Simulation summary

crystal & case & functional & remark & common logarithm of the net per-site reaction rate in s⁻¹ at 150 °C, competition from other reactions ignored & common logarithm of the net per-site reaction rate in s⁻¹ at 250 °C, competition from other reactions ignored & common logarithm of the net per-site reaction rate in s⁻¹ at 350 °C, competition from other reactions ignored & common logarithm of the net per-site reaction rate in s⁻¹ at 450 °C, competition from other reactions ignored \\
\hline
SiOCH model surface of methylated a-SiO$_{2}$ (2.8 Si-CH$_{3}$/nm², 1.4 OH/nm²) & reaction O-H* + SiHCl3 → O-SiCl3* + H2, in-plane cell area 1.45 nm², pressure of the gas 10 Pa & transition-state theory on rev-vdW-DF2//r²SCAN+rVV10 & this method missed its lab check on sticking probabilities; one patch of a glass that a learned potential made; the slab may have a lower form; with estimated vibrations & -13.5 & -11.1 & -9.4 & -8.1 \\